Simulation summary

TASK run on TiRuAl2 [F-43m], neutral antisite Ti on the Ru sublattice, 32-atom simulation cell (remark: doubtful: the moment doesn't fit the electron count, so bands are partly filled on this k-mesh) finished: M_tot per cell = 3.704 μB, maximum local spin moment = 1.119 μB
DFT-PBEsol run on SnGe5 [P1], substitutional Bi impurity at the Sn site (site 2 of 2), substituted fraction x = 1/6 finished: substitution energy = 0.86 eV